When the Te$_{C}$ defect in 3C-SiC (q = +1, 1 unpaired spin, defect density 1e20 cm⁻³, without phonon-carrier scattering) is calculated with HSE06 (partly with r2SCAN force constants) + T-matrix and Boltzmann transport (remark: the same calculation in r2SCAN missed its lab check on dopants that give free carriers; the defect's scattering is probably a little low; leaves out scattering by the defect's spin or reorientation), the mean phonon-defect scattering rate (2 THz) is 2.0 ns⁻¹, the mean phonon-defect scattering rate (3 THz) is 32 ns⁻¹, the mean phonon-defect scattering rate (4 THz) is 790 ns⁻¹, the mean phonon-defect scattering rate (6 THz) is 80 ns⁻¹, the mean phonon-defect scattering rate (8 THz) is 110 ns⁻¹ and the mean phonon-defect scattering rate (12 THz) is 110 ns⁻¹.